compound	symmetry	system	theory	remark	result
reaction Ti(CH3)2Cp2* + H* → Ti(CH3)2(Cp)* + CpH* on Si-terminated C49-TiSi2(021) (axes a < c < b)	-	-	rev-vdW-DF2	this method puts whole depositions too far uphill	reaction energy (each species adsorbed separately) -0.06 eV
N on C's site with added H near the interface of SiO2 on 4H-SiC(11-20)	-	2.4 Å into the 4H-SiC from interface 1	HISS	one site in one model; involves a charge that breaks a bond of the interface's own; the passivant doesn't stay bonded at the defect; not checked against measurements	binding energy (positive if bound) relative to a free H atom (charge 0 before and after) 3.11 eV; binding energy (positive if bound) relative to a free H atom (Fermi level at the CBM of 4H-SiC) 1.84 eV
2H-aluminum nitride	-	pair made of substitutional lithium on the aluminum site and substitutional titanium on the aluminum site, charge -2, spin 1/2, about Cs symmetry, nucleus: Ti with 4 N at 1.86 to 2.16 Å, part of the defect and with the most spin	DD-PBE0 on HSE06 geometries	-	net spin on the atom (in its Voronoi cell) 0.879 electrons
clean (110) face of rutile TiO$_{2}$	-	recoil ejection of O from the surface, T = 0 K, cell area A = 1.15 nm², E$_{recoil}$ = 8.89 eV, outward and ⊥ surface, outermost O bound to 2 substrate Ti atoms, single trajectory	r²SCAN molecular dynamics	-	kinetic energy of the O along the normal (at 5.4 fs) 6.92 eV; kinetic energy of the O along the normal (at 12.06 fs) 3.75 eV; kinetic energy of the O along the normal (at 21.29 fs) 1.99 eV; kinetic energy of the O along the normal (at 31.62 fs) 1.12 eV; kinetic energy of the O along the normal (at 48.28 fs) 0.61 eV
alpha-aluminium oxide	R$\bar{3}$c, #167	platinum interstitial, M$_{tot}$ = 0 μ_B at q = +4, M$_{tot}$ = 1 μ_B at q = +3	r²SCAN	the same atoms are lower as another defect; an unsure charge correction; such energies were too low in their lab check	vertical emission energy if radiative (electron capture at charge +4) 4.04 eV; vertical photoionization energy (hole release from charge +4) 3.11 eV
Al4 As1 Sb3	P$\bar{4}$3m, #215	argon interstitial, ordered alloy, chemical potentials referenced to the elemental phases	HSE	a lower state may be missing; not checked against measurements	formation energy with Fermi level in mid gap 3.47 eV; most stable charge with Fermi level in mid gap 0.00 e; formation energy with Fermi level at valence band top (charge 0) 3.47 eV
SiO$_{2}$/Al$_{0.25}$Ga$_{0.75}$N stack with interfaces on the polar Al$_{0.25}$Ga$_{0.75}$N faces	-	N atom (bonded to 1 Si at 1.89 Å, 1 Al at 1.96 Å and 2 Ga at 1.97 Å; bonded to the added Si; 1.3 Å into the Al0.25Ga0.75N from the interface at the metal face (0001) of Al0.25Ga0.75N) at a Ga dangling bond (backed by three N) with Si in place of the Ga (charge 0; 0.5 Å into the Al0.25Ga0.75N from the interface at the metal face (0001) of Al0.25Ga0.75N) in a stack	r²SCAN ΔSCF on HSE06 geometries	atoms' shifts narrowly missed their lab check; one small model of the interface	core-level N 1s binding-energy shift (relative to the same atom without the defect) 0.15 eV
a bilayer of H-WSTe (S-W-Te from the bottom) in AbA CaC stacking	-	sites lettered from the bottom, anions in capitals	HSE06-D3(BJ) on r²SCAN+rVV10 geometries	not checked against measurements	electrostatic potential step (vacuum above minus below) 2923.4 mV